Calculated properties

At the DFT-r2SCAN level, CaCu3Pt4O12 (Im-3, no. 204) (remark: has imaginary modes) shows a frequency of the most unstable phonon mode of -73 1/cm, a max. phonon frequency of 671 1/cm and a highest long-wavelength LO phonon frequency ω_LO of 668 1/cm.
According to r²SCAN+U, Sr2CoO4 (I4/mmm, no. 139) (remark: has imaginary modes) has a frequency of the most unstable phonon mode of -266 1/cm.
At the DFT-r2SCAN level, PbZrO3 (Pnma) (remark: has imaginary modes) shows a frequency of the most unstable phonon mode of -53 1/cm and a max. phonon frequency of 771 1/cm.
At the DFT-r2SCAN level, Ba3CaRuO6 (R-3c, no. 167) (remark: has imaginary modes) shows a frequency of the most unstable phonon mode of -255 1/cm and a max. phonon frequency of 580 1/cm.
At the DFT-r2SCAN level, Bi3RuO7 (C2221, no. 20) (remark: has imaginary modes) shows a frequency of the most unstable phonon mode of -145 1/cm.
At the r²SCAN+U level, MnInF5 (Immm, no. 71) (remark: has imaginary modes) shows a frequency of the most unstable phonon mode of -126 1/cm, a max. phonon frequency of 699 1/cm and a highest long-wavelength LO phonon frequency ω_LO of 699 1/cm.
According to DFT-r2SCAN, AgPdTeO6 (P-31c) (remark: has imaginary modes) has a frequency of the most unstable phonon mode of -54 1/cm.
According to DFT-r2SCAN, Mo2S3 (P21/m, no. 11) (remark: has imaginary modes) has a frequency of the most unstable phonon mode of -133 1/cm and a max. phonon frequency of 479 1/cm.
At the r²SCAN+U level, TaMoO4 (Cmmm, no. 65) (remark: has imaginary modes) shows a frequency of the most unstable phonon mode of -51 1/cm and a max. phonon frequency of 814 1/cm.
According to DFT-r2SCAN, Ag2BiZnF8 (P2/m, no. 10) (remark: has imaginary modes) has a frequency of the most unstable phonon mode of -77 1/cm.
At the DFT-r2SCAN level, BaWO4 (P21/m) (remark: has imaginary modes) shows a frequency of the most unstable phonon mode of -63 1/cm and a max. phonon frequency of 931 1/cm.
According to DFT-r2SCAN, SrTa2O6 (P-31m) (remark: has imaginary modes) has a frequency of the most unstable phonon mode of -17 1/cm and a max. phonon frequency of 768 1/cm.
At the DFT-r2SCAN level, Ca2SnO4 (Pccn, no. 56) (remark: has imaginary modes) shows a frequency of the most unstable phonon mode of -109 1/cm and a max. phonon frequency of 775 1/cm.
At the DFT-r2SCAN level, Ba6Ir5O16 (Cmce, no. 64) (remark: has imaginary modes) shows a frequency of the most unstable phonon mode of -34 1/cm.
According to DFT-r2SCAN, Cs2ZnOs(CN)6 (Fm-3m, no. 225) (remark: has imaginary modes) has a frequency of the most unstable phonon mode of -38 1/cm and a max. phonon frequency of 2212 1/cm.
At the DFT-r2SCAN level, Ba3GeO5 (R3m, no. 160) (remark: has imaginary modes) shows a frequency of the most unstable phonon mode of -36 1/cm, a max. phonon frequency of 748 1/cm and a highest long-wavelength LO phonon frequency ω_LO of 748 1/cm.
According to DFT-r2SCAN, hexagonal LuH3 (remark: has imaginary modes) has a frequency of the most unstable phonon mode of -448 1/cm.
At the r²SCAN+U level, AlV2O4 (I41/amd) (remark: has imaginary modes) shows a frequency of the most unstable phonon mode of -275 1/cm.
According to r²SCAN+U, MnV2SbO8 (Cmmm) (remark: has imaginary modes) has a frequency of the most unstable phonon mode of -141 1/cm and a max. phonon frequency of 800 1/cm.
At the DFT-r2SCAN level, hibonite (CaAl12O19) (remark: has imaginary modes) shows a frequency of the most unstable phonon mode of -98 1/cm, a max. phonon frequency of 929 1/cm and a highest long-wavelength LO phonon frequency ω_LO of 926 1/cm.
At the r²SCAN+rVV10 level, Ca2Sn2S5 (Cmc21) (remark: has imaginary modes) shows a frequency of the most unstable phonon mode of -19 1/cm, a max. phonon frequency of 405 1/cm and a highest long-wavelength LO phonon frequency ω_LO of 405 1/cm.
According to DFT-r2SCAN, ZnSn2O5 (Cmcm, no. 63) (remark: has imaginary modes) has a frequency of the most unstable phonon mode of -34 1/cm and a max. phonon frequency of 761 1/cm.
At the DFT-r2SCAN level, SrCuTeO5 (C2/c) (remark: has imaginary modes) shows a frequency of the most unstable phonon mode of -36 1/cm and a max. phonon frequency of 772 1/cm.
At the DFT-r2SCAN level, SrCa3(CO3)4 (R32, no. 155) (remark: has imaginary modes) shows a frequency of the most unstable phonon mode of -61 1/cm, a max. phonon frequency of 1576 1/cm and a highest long-wavelength LO phonon frequency ω_LO of 1576 1/cm.
At the DFT-r2SCAN level, Bi2WO6 (P42/mnm) (remark: has imaginary modes) shows a frequency of the most unstable phonon mode of -179 1/cm and a max. phonon frequency of 822 1/cm.
At the DFT-r2SCAN level, low kalsilite (KAlSiO4) (remark: has imaginary modes) shows a frequency of the most unstable phonon mode of -25 1/cm, a max. phonon frequency of 1129 1/cm and a highest long-wavelength LO phonon frequency ω_LO of 1129 1/cm.
At the DFT-r2SCAN level, PrP3O9·3H2O (P-6, no. 174) (remark: has imaginary modes) shows a frequency of the most unstable phonon mode of -44 1/cm, a max. phonon frequency of 3748 1/cm and a highest long-wavelength LO phonon frequency ω_LO of 3748 1/cm.
According to r²SCAN+rVV10, Sr2Sb2O2Te3 (C2/m, no. 12) (remark: has imaginary modes) has a frequency of the most unstable phonon mode of -11 1/cm, a max. phonon frequency of 595 1/cm and a highest long-wavelength LO phonon frequency ω_LO of 590 1/cm.
According to r²SCAN+U, Ca2NiF6 (P42/mnm) (remark: has imaginary modes) has a frequency of the most unstable phonon mode of -16 1/cm, a max. phonon frequency of 516 1/cm and a highest long-wavelength LO phonon frequency ω_LO of 516 1/cm.
At the DFT-r2SCAN level, Y2Zr2O5Se2 (I4/mmm, no. 139) (remark: has imaginary modes) shows a frequency of the most unstable phonon mode of -48 1/cm, a max. phonon frequency of 940 1/cm and a highest long-wavelength LO phonon frequency ω_LO of 940 1/cm.
At the DFT-r2SCAN level, KAg3S2 (Fd-3m, no. 227) (remark: has imaginary modes) shows a frequency of the most unstable phonon mode of -19 1/cm, a max. phonon frequency of 318 1/cm and a highest long-wavelength LO phonon frequency ω_LO of 318 1/cm.
According to DFT-r2SCAN, Y2AlF9 (P-3m1, no. 164) (remark: has imaginary modes) has a frequency of the most unstable phonon mode of -34 1/cm, a max. phonon frequency of 694 1/cm and a highest long-wavelength LO phonon frequency ω_LO of 694 1/cm.